[r2SCAN+rVV10] P-3m1 PtTe2(0001) on Pmc21 AlGaN2(010) [wurtzite (10-10)] (remark: this method failed a lab check: work of separation): W_sep = 0.574 J m-2
[r2SCAN+rVV10] film of BeTe (100) on SrO (100): W_sep = 1.35 J m-2, shortest interatomic distance across the interface = 1.51 Å, interfacial dipole = 3.58 eV
[r2SCAN+rVV10] film of LaN (100) on BaO (100): W_sep = 1.37 J m-2, shortest interatomic distance across the interface = 2.57 Å, interfacial dipole = 1.19 eV
[r2SCAN+rVV10] film of SrCaSi (100) on cubic ZrO2 (110), coincidence cell 2: W_sep = 1.42 J m-2, shortest interatomic distance across the interface = 2.31 Å, interfacial dipole = -0.117 eV
[r2SCAN+rVV10] film of AgCoO2 (10-14) on FeAs2 (010): W_sep = 2.04 J m-2, shortest interatomic distance across the interface = 1.92 Å, interfacial dipole = 0.561 eV
[r2SCAN+rVV10] film of Mo2N (001) on Mo (100): W_sep = 6.20 J m-2, shortest interatomic distance across the interface = 2.01 Å, work function difference (film minus the substrate) = -0.507 eV
[r2SCAN+rVV10] interface between Cu (001) and B-type pentoxide-type Ta2O5 (110) (remark: this method failed a lab check: a work of adhesion's change between two substrates): W_sep = 1.14 J m-2, metal–substrate work of adhesion Wa (not exceeding 2σ_metal) = 1.14 J m-2, equilibrium wetting angle θeq = 116 degrees
[r2SCAN+rVV10] film of PdGe (011) on PdSi (011): W_sep = 2.74 J m-2, shortest interatomic distance across the interface = 2.47 Å, work function difference (film minus the substrate) = -0.0706 eV
[r2SCAN+rVV10] R-3m B6O(10-11) on Fd-3m Si(100): W_sep = 2.97 J m-2, shortest interatomic distance across the interface = 1.80 Å, interfacial dipole = 0.231 eV
[r2SCAN+rVV10] Pnma TiSi(110) on I4/mcm Nb5Ge3(110): W_sep = 4.03 J m-2, shortest interatomic distance across the interface = 2.50 Å, work function difference (film minus the substrate) = 0.202 eV
[r2SCAN+rVV10] In(101) on TiC(001) (rock salt structure): W_sep = 1.75 J m-2, metal–substrate work of adhesion Wa (not exceeding 2σ_metal) = 1.03 J m-2, equilibrium wetting angle θeq = 0 degrees, equilibrium interfacial distance d0 = 2.34 Å
[r2SCAN+rVV10] film of Na (110) on ZrB2 (10-11): W_sep = 1.25 J m-2, shortest interatomic distance across the interface = 2.69 Å, work function difference (film minus the substrate) = -1.25 eV
[r2SCAN+rVV10] film of ZrH2 (101) on Co2AlSi2 (0001): W_sep = 2.39 J m-2, shortest interatomic distance across the interface = 2.43 Å, work function difference (film minus the substrate) = -1.26 eV
[r2SCAN+rVV10] film of trigonal La2O3 (0001) on In2Ge2O7 (110): W_sep = 1.52 J m-2, shortest interatomic distance across the interface = 2.08 Å, interfacial dipole = -0.980 eV
[r2SCAN+rVV10] bilayer MnTe2 (remark: this method failed a lab check: work of separation): work of separation W_sep = 0.374 J m-2
[r2SCAN+rVV10] Fm-3m ErAs(100) on P63/mmc InGaO3(11-20) (remark: this method failed a lab check: work of separation): W_sep = 2.43 J m-2
[r2SCAN+rVV10] R-3m Bi3Se4(0001) on P6/mmm YSi2(10-11): W_sep = 0.839 J m-2, shortest interatomic distance across the interface = 2.74 Å, work function difference (film minus the substrate) = 0.551 eV
[r2SCAN+rVV10] film of Ag2F (01-11) on Ba2ZnSb2 (110) (remark: this method failed a lab check: work of separation): W_sep = 1.34 J m-2
[r2SCAN+rVV10] film of InP (110) on InSb (110): W_sep = 0.645 J m-2, shortest interatomic distance across the interface = 2.55 Å, interfacial dipole = 0.308 eV
[r2SCAN+rVV10] interface between Re (0001) and rutile-type MgF2 (100) (remark: this method failed a lab check: a work of adhesion's change between two substrates): W_sep = 0.480 J m-2, metal–substrate work of adhesion Wa (not exceeding 2σ_metal) = 0.481 J m-2, equilibrium wetting angle θeq = 148 degrees
[r2SCAN+rVV10] R-3m GeSb2Te4(0001) on P-3c1 Mg4Nb2O9(0001): W_sep = 0.373 J m-2, shortest interatomic distance across the interface = 3.05 Å, interfacial dipole = -0.121 eV
[r2SCAN+rVV10] film of LaSeF (0001) on rhombohedral Al2O3 (0001): W_sep = 1.36 J m-2, shortest interatomic distance across the interface = 1.73 Å, interfacial dipole = -0.712 eV
[r2SCAN+rVV10] P63mc ZnO(10-10) on P-3m1 CaMg2N2(10-11): W_sep = 1.42 J m-2, shortest interatomic distance across the interface = 1.99 Å, interfacial dipole = 1.56 eV
[r2SCAN+rVV10] film of monoclinic BiVO4 (010) on ferroelectric orthorhombic ZrO2 (100): W_sep = 2.23 J m-2, shortest interatomic distance across the interface = 2.26 Å, interfacial dipole = -0.0135 eV